{"formula": "clean Mo(110)", "case": "surface Mo atom (bonded to 10 Mo, and to Cl and Hf of the adsorbate; 0.1 Å above the adsorbate-free surface's top heavy atom; one of 4 alike) beside intact adsorbed HfCl4, 0.89 nm⁻² coverage", "xc": "PBEsol ΔSCF on r2SCAN+rVV10 geometries", "remark": "its lab check passed, but had no case like this", "binding energy of the Mo 3d5/2 photoemission line (zero at the Fermi level, calibrated using one measured line) [eV]": 227.76, "binding energy offset of the molybdenum 3d5/2 photoemission peak from the substrate's own peak [eV]": -0.13}